Simulation summary

| Formula | Symmetry | Case | Functional | Result |
|---|---|---|---|---|
| spinel tin(IV) nitride | - | - | PET-OMat-S (machine-learned potential) | average volume per atom 13.6 Å³/atom |
| Ga2 N1 P1 | No. 26 | - | DFT (PBE) | Debye characteristic temperature from elastic data 486.7 K |
| Fe2Co3Ag3 | P4mm | +1.5% uniaxial strain along [001] | DFT (PBEsol) | average volume per atom 13.2 Å³/atom |
| B2 Mn2 Ti1 V1 | No. 42 | +1.5% [010]/[100] shear strain | r2SCAN meta-GGA | calculated band gap E_g 0.00 eV |